Computed values

r2SCAN gives a neutral Te vacancy in ordered Mg₀.₅Cd₀.₅S₀.₇₅Te₀.₂₅ (Cmmm) (vs. pure elements, 32 atoms/cell) a defect formation enthalpy ΔHf of 1.4 eV.